Simulation summary

## low-density non-crystalline InGaZnO4 (mass density 5.53 g/cm³), 24 Zn atoms, defect-free quenched configuration #1
r²SCAN results
remark: not checked against measurements; a learned potential made the glass
mean initial-state Zn 1s binding-energy shift (of the 20 bonded to 4 O, relative to the mean of all): 0.03 eV
mean initial-state Zn 1s binding-energy shift (of the 4 bonded to 5 O, relative to the mean of all): -0.17 eV